Calculated properties

r2SCAN+rVV10 gives tetragonal (P42/nmc) HfO2 with Pr on 6.25% of the cation sites and compensating vacancies on 1.56% of the O sites (stress-free, one quasi-random Hf30Pr2O63 cell) (remark: not checked against measurements; the tetragonal cell is distorted, and is tetragonal only on average; the cell is held, and may deform if free) an average ion-clamped dielectric constant ε∞ of 4.70.
DFT (LDA) predicts that the tetragonal polymorph of ZrO2 (P42/nmc) with 3.12% of its cation sites taken by In and 3.12% by Ta (relaxed lattice parameters and positions (zero stress), one Zr30InTaO64 SQS, no configurational averaging) (remark: not checked against measurements) has an average ion-clamped dielectric constant ε∞ of 5.59.
DFT-r2SCAN predicts that Pca2₁ ZrO2 with 12.5% Dy on cation sites, compensated by vacancies on 3.12% of O sites (relaxed lattice parameters and positions (zero stress), one Zr28Dy4O62 SQS, no configurational averaging) (remark: not checked against measurements; a more distorted form of the stress-free polar phase is lower) has an average ion-clamped dielectric constant ε∞ of 4.85.
DFT-HSE06 predicts that Lu-Ta co-doped m-ZrO2 (P21/c), 3.12 cat% Lu and 3.12 cat% Ta (relaxed lattice parameters and positions (zero stress), one Zr30LuTaO64 SQS, no configurational averaging) (remark: not checked against measurements) has an average ion-clamped dielectric constant ε∞ of 4.51.
DFT-PBEsol predicts that tetragonal (P42/nmc) Hf0.5Zr0.5O2 with Fe on 18.8% of the cation sites and compensating vacancies on 4.69% of the O sites (stress-free, one quasi-random Hf13Zr13Fe6O61 cell) (remark: not checked against measurements; the tetragonal cell is distorted, and is tetragonal only on average; the gap is narrow, which makes responses unsure) has an average ion-clamped dielectric constant ε∞ of 5.76.
DFT-PBEsol gives monoclinic (P21/c) HfO2 with Sc on 9.38% of the cation sites and P on 9.38% of the cation sites (stress-free, one quasi-random Hf26Sc3P3O64 cell) (remark: not checked against measurements) an average ion-clamped dielectric constant ε∞ of 4.77.
DFT-r2SCAN gives Pca2₁ ZrO2 with 6.25% Mg on cation sites, compensated by vacancies on 3.12% of O sites ((001) film, equibiaxial strain +2%, one SQS realization, cell contents Zr30Mg2O62) (remark: not checked against measurements; the polar phase is strongly distorted) an average ion-clamped dielectric constant ε∞ of 4.84.
DFT-HSE06 gives P42/nmc tetragonal Hf0.5Zr0.5O2 containing 3.12% silicon on the metal sites (relaxed lattice parameters and positions (zero stress), one Zr16Hf15SiO64 SQS, no configurational averaging) (remark: not checked against measurements; the tetragonal cell is distorted, and is tetragonal only on average) an average ion-clamped dielectric constant ε∞ of 4.51.
DFT-PBEsol gives Sc-doped tetragonal (P42/nmc) HfO2 with Sc on 6.25% of cation sites and compensating vacancies on 1.56% of O sites (film constrained in plane to the (111) net of the polar phase, biaxially strained by -3%, own lowest-energy orientation, alloy modeled by one Hf30Sc2O63 SQS) (remark: not checked against measurements; the tetragonal cell is distorted, and is tetragonal only on average) an average ion-clamped dielectric constant ε∞ of 4.96.
DFT-HSE06 predicts that tetragonal (P42/nmc) ZrO2 with Al on 18.8% of the cation sites and compensating vacancies on 4.69% of the O sites (stress-free, one quasi-random Zr26Al6O61 cell) (remark: not checked against measurements; the tetragonal cell is distorted, and is tetragonal only on average) has an average ion-clamped dielectric constant ε∞ of 4.33.
DFT-r2SCAN gives P21/c monoclinic Hf0.5Zr0.5O2 with 6.25% La and 6.25% Sc cation-site substitution and 3.12% compensating O-site vacancies (relaxed lattice parameters and positions (zero stress), one Hf14Zr14La2Sc2O62 SQS, no configurational averaging) (remark: not checked against measurements) an average ion-clamped dielectric constant ε∞ of 4.63.
r2SCAN+rVV10 gives Zn-doped tetragonal (P42/nmc) Hf0.5Zr0.5O2 with Zn on 3.12% of cation sites and compensating vacancies on 1.56% of O sites (film constrained in plane to the (001) net of the polar phase, biaxially strained by 0%, own lowest-energy orientation, alloy modeled by one Zr16Hf15ZnO63 SQS) (remark: not checked against measurements) an average ion-clamped dielectric constant ε∞ of 4.87.
DFT (LDA) predicts that Al–Ge co-doped polar o-phase HfO2 (Pca2_1) with Al on 12.5% and Ge on 6.25% of cation sites, compensated by vacancies on 3.12% of O sites (relaxed lattice parameters and positions (zero stress), one Hf26Al4Ge2O62 SQS, no configurational averaging) (remark: not checked against measurements; the polar phase is strongly distorted) has an average ion-clamped dielectric constant ε∞ of 4.90.
DFT-r2SCAN gives P42/nmc tetragonal ZrO2 containing 6.25% titanium on the metal sites (film constrained in plane to the (001) net of the polar phase, biaxially strained by -3%, own lowest-energy orientation, alloy modeled by one Zr30Ti2O64 SQS) (remark: not checked against measurements) an average ion-clamped dielectric constant ε∞ of 5.10.
DFT-r2SCAN predicts that Ca-doped tetragonal (P42/nmc) Hf0.5Zr0.5O2 with Ca on 3.12% of cation sites and compensating vacancies on 1.56% of O sites (film constrained in plane to the (111) net of the polar phase, biaxially strained by +1%, own lowest-energy orientation, alloy modeled by one Zr16Hf15CaO63 SQS) (remark: not checked against measurements; the tetragonal cell is distorted, and is tetragonal only on average) has an average ion-clamped dielectric constant ε∞ of 4.82.
DFT (LDA) gives Pca2₁ HfO2 with 18.8% Sb on cation sites, compensated by vacancies on 4.69% of O sites (relaxed lattice parameters and positions (zero stress), one Hf26Sb6O61 SQS, no configurational averaging) (remark: not checked against measurements) an average ion-clamped dielectric constant ε∞ of 5.55.
DFT-HSE06 gives polar orthorhombic (Pca21) Hf0.25Zr0.75O2 (stress-free, one quasi-random Zr24Hf8O64 cell) (remark: not checked against measurements) an average ion-clamped dielectric constant ε∞ of 4.62.
DFT-PBEsol predicts that Hf0.5Zr0.5O2 in the monoclinic P21/c phase, La substituting on 3.12% of cation sites and F on 1.56% of anion sites (relaxed lattice parameters and positions (zero stress), one Zr16Hf15LaO63F SQS, no configurational averaging) (remark: not checked against measurements) has an average ion-clamped dielectric constant ε∞ of 5.10.
DFT (LDA) predicts that monoclinic P21/c Hf0.25Zr0.75O2 with 6.25% cation-site Ba doping and 3.12% of O sites vacant for charge compensation (relaxed lattice parameters and positions (zero stress), one Zr23Hf7Ba2O62 SQS, no configurational averaging) (remark: not checked against measurements) has an average ion-clamped dielectric constant ε∞ of 5.19.
r2SCAN+rVV10 predicts that monoclinic P21/c Hf0.5Zr0.5O2 with 6.25% cation-site La doping and 1.56% of O sites vacant for charge compensation (relaxed lattice parameters and positions (zero stress), one Hf15Zr15La2O63 SQS, no configurational averaging) (remark: not checked against measurements) has an average ion-clamped dielectric constant ε∞ of 4.73.
DFT-r2SCAN gives Hf0.5Zr0.5O2 in the tetragonal P42/nmc phase (film constrained in plane to the (101) net of the polar phase, biaxially strained by 0%, own lowest-energy orientation, alloy modeled by one Hf16Zr16O64 SQS) (remark: not checked against measurements) an average ion-clamped dielectric constant ε∞ of 4.91.
DFT (LDA) predicts that the tetragonal polymorph of Hf0.5Zr0.5O2 (P42/nmc) with 12.5% of its cation sites taken by Ga and 12.5% by Nb (relaxed lattice parameters and positions (zero stress), one Hf12Zr12Ga4Nb4O64 SQS, no configurational averaging) (remark: not checked against measurements; the tetragonal cell is distorted, and is tetragonal only on average) has an average ion-clamped dielectric constant ε∞ of 5.46.
DFT-PBEsol predicts that Pca2₁ ZrO2 with 6.25% Be on cation sites, compensated by vacancies on 3.12% of O sites (relaxed lattice parameters and positions (zero stress), one Zr30Be2O62 SQS, no configurational averaging) (remark: not checked against measurements) has an average ion-clamped dielectric constant ε∞ of 5.29.
r2SCAN+rVV10 predicts that cation–anion codoped Pca2₁ HfO2 (Al on 12.5% of cation sites, F on 6.25% of anion sites) (relaxed lattice parameters and positions (zero stress), one Hf28Al4O60F4 SQS, no configurational averaging) (remark: not checked against measurements; a more distorted form of the stress-free polar phase is lower) has an average ion-clamped dielectric constant ε∞ of 4.43.